1. substitutional Ga at the Σ5(210)[001] symmetric tilt grain boundary in fcc Al, Ga boundary coverage Γ = 1/(0.18 nm²), extension normal to the boundary at 0 K with the in-plane lattice clamped, bicrystal with 32 sites, least width 4.0 Å and 15 Å between adjacent boundaries: r2SCAN (remark: not checked against measurements) change in the ideal tensile strength from the clean boundary's -23.1 %